Calculations on Mo₂B(101) with a Li(110) overlayer with r2SCAN+rVV10 yield an interfacial cleavage energy of 2.41 J/m^2, an interfacial work of adhesion (bounded above by 2γ of the metal) of 1.10 J/m^2, an equilibrium contact angle of 0 deg and a metal–substrate distance of 1.69 angstrom.